DFT results

DFT (PBEsol) predicts that Mg substituting for Pd (Mg(Pd)) (site 2 of 3) in vysotskite (PdS) [P42/m] (on 1 of 16 sublattice sites) has a calculated gap between filled and empty levels of 0.129 eV.